Calculated properties

Compound  Space group  Functional  Magnetic moment [μB per atom]
Mn2CoPd  Fm-3m, #225  r2SCAN meta-GGA  2.32